First-principles data

Nb5Bi (C2/m) / DFT-r2SCAN / bulk modulus 164 GPa
KV3Si2O9 (P63/mmc) / r²SCAN+U / bulk modulus 117 GPa
MnPt8 (I4/mmm) / DFT-r2SCAN / bulk modulus 251 GPa
YCoW2O8 (P1) / r²SCAN+U / bulk modulus 126 GPa
CeCo3B2 (P6/mmm) / DFT-r2SCAN / bulk modulus 203 GPa
Pd4GaGe (Pnma) / DFT-r2SCAN / bulk modulus 158 GPa
lead bromoiodide (Pnma) / r²SCAN+rVV10 / bulk modulus 19 GPa
Y2Fe2Ga2C (C2/m) / DFT-r2SCAN / bulk modulus 97 GPa